Calculated properties

ZrFeH [Pmma] / RPA@PBEsol (remark: doubtful: it includes the strain energy of another functional's geometry) / heat of formation: -0.23 eV atom⁻¹
FeIr3 [Cmcm] / PET-OMat-S (machine-learned potential) / heat of formation: -0.05 eV atom⁻¹
SrMnGa3 [Pm-3m] / DFT-PBEsol / heat of formation: -0.35 eV atom⁻¹
Pb2SnSTeSe [Cmcm] / DFT (r2SCAN) / heat of formation: -0.47 eV atom⁻¹